First-principles data

We ran DFT-LDA on a neutral Sn-on-Au antisite in Sn4Cu3Au [C2] (32 atoms per supercell) and found that its average outward relaxation of the first-neighbor shell around the defect is 0.095 Å and its greatest distance moved by any host atom is 0.169 Å.
When a neutral Th vacancy in thorite (thorium(IV) silicate) (36 atoms per supercell) is calculated with r²SCAN, the average outward relaxation of the first-neighbor shell around the defect is 0.098 Å and the greatest distance moved by any host atom is 0.121 Å.